Simulation summary

Within the study of doping limits (r2SCAN+rVV10, against HSE06's band edges), CsBaI3 (Pnma) is found to have a n-type doping limit below the conduction-band bottom of 0.10 eV, a p-type doping limit above the valence-band top of 0.74 eV and a higher doping limit of 0.74 eV.
the (2-1-12) LaTiSbO6 surface (P312) was studied in DFT-r2SCAN, where its surface energy equals 1.03 J/m2.